Simulation summary

CaSn2Se4 in Cmcm; r2SCAN+rVV10; maximum ρλ over the transport axes 175 ×10⁻¹⁶ Ω m²
rhombohedral CaSc2MgZn4 in R-3m, rhombohedral; DFT (r2SCAN); maximum ρλ over the transport axes 14.1 ×10⁻¹⁶ Ω m²
tetragonal Cs2MnI5 in P4/mmm, tetragonal; r2SCAN+U+rVV10; maximum ρλ over the transport axes 104 ×10⁻¹⁶ Ω m²; current spin polarisation P 91 %
La3PTe2 in C2/c; r2SCAN+rVV10; maximum ρλ over the transport axes 31.9 ×10⁻¹⁶ Ω m²
orthorhombic Ta2NbMoB4 in Amm2, orthorhombic; DFT (r2SCAN); maximum ρλ over the transport axes 15.5 ×10⁻¹⁶ Ω m²
tetragonal La2Ni4CuSb3 in P-4m2, tetragonal; DFT (r2SCAN); maximum ρλ over the transport axes 57.2 ×10⁻¹⁶ Ω m²
rhombohedral PdPt2Ag in R-3m, rhombohedral; DFT (r2SCAN); maximum ρλ over the transport axes 16.5 ×10⁻¹⁶ Ω m²; current spin polarisation P 4 %
YPt2In in Amm2; DFT (r2SCAN); maximum ρλ over the transport axes 42.7 ×10⁻¹⁶ Ω m²
tetragonal Hf10NiSnSb4 in I422, tetragonal; DFT (r2SCAN); maximum ρλ over the transport axes 39.7 ×10⁻¹⁶ Ω m²
tetragonal Ag4AlSn in P4/mmm, tetragonal; DFT (r2SCAN); maximum ρλ over the transport axes 22.4 ×10⁻¹⁶ Ω m²
Pt5Zn4Al in P4/mmm; DFT (r2SCAN); maximum ρλ over the transport axes 14.3 ×10⁻¹⁶ Ω m²
Sr2Rh4AuSn3 in P-4m2; DFT (r2SCAN); maximum ρλ over the transport axes 38.7 ×10⁻¹⁶ Ω m²
Sc2CuGe2 in P4/mbm; DFT (r2SCAN); maximum ρλ over the transport axes 17.7 ×10⁻¹⁶ Ω m²
orthorhombic V6Mn5Ni in Immm, orthorhombic; DFT (r2SCAN); maximum ρλ over the transport axes 12.5 ×10⁻¹⁶ Ω m²; current spin polarisation P -54 %
rhombohedral BaSrCuAl in R3m, rhombohedral; r2SCAN+rVV10; maximum ρλ over the transport axes 50.3 ×10⁻¹⁶ Ω m²; current spin polarisation P -6 %
rhombohedral AgAuSn in R-3m, rhombohedral; DFT (r2SCAN); maximum ρλ over the transport axes 23.1 ×10⁻¹⁶ Ω m²